Calculated properties

Crystal & Case & Functional & Remark & ΔE vs. the same capacitor with a polar film [meV per formula unit] & Interface and electrostatic-field part of the energy difference from the polar capacitor [J/m2] \\
\hline
Rh(110)/P21/c-Hf$_{0.5}$Zr$_{0.5}$O$_{2}$(001)/Rh(110) heterostructure in short circuit & 8 cation planes thick, ordered alloy, clamped to the polar phase's lattice, twofold axis a along the polar phase's long axis, fcc Rh strained to fit the film, abrupt single-domain model & r2SCAN+rVV10 & not checked against measurements & -31 & 0.03 \\
(100)-oriented t-HfO$_{2}$ (P42/nmc) between two rhodium (110) electrodes shorted together & 8 cation planes thick, polar-phase lattice imposed, pseudocubic Miller indices, fourfold axis in the interface plane along the polar phase's long axis, fcc rhodium strained to the film, atomically sharp single-domain model & PBEsol on r2SCAN+rVV10 geometries & not checked against measurements & 74 & -0.08 \\